Calculated properties

Formula	System	Method	Remark	Ga 2p binding energy relative to the average for gallium in the defect-free film [eV]
amorphous Ga-Zn oxide (Ga:Zn = 5:1)	Ga atom (neighbours O at 1.90, 1.92, 1.94 and 2.05 Å; H at 1.60 Å; nearest metal Ga at 2.80 Å; 1.6 Å from the defect) at two interstitial H from a split H2 (charge 0; as one H on metal and a hydroxyl; the metals nearest to either H are Ga at 1.6 Å, Ga at 2.4 Å, Ga at 2.5 Å, Zn at 2.8 Å and Ga at 3.0 Å)	LAK ΔSCF on r2SCAN geometries	not checked against measurements; a learned potential made the glass	-0.50
In-Ga-Zn oxide (amorphous, 2:3:1 metal atomic ratio)	Ga atom (with a share of the trapped electrons; neighbours O at 1.89, 1.91 and 2.01 Å; nearest metal Ga at 2.60 Å; 1.58 Å from the defect) at an O vacancy with one H 2.1 Å away (charge -1; as H on metal; the missing O was bonded to 1 In and 2 Ga; the metals nearest to the vacant site are Ga at 1.6 Å, Ga at 1.6 Å, In at 2.3 Å, Ga at 3.5 Å and Ga at 3.8 Å)	LAK ΔSCF on r2SCAN geometries	not checked against measurements; a learned potential made the glass; metals trap two of the electrons, and in HSE06 such forms are almost never as stable as charge +1; without the cell's charged background, about 0.2 eV higher per unit of positive charge	0.02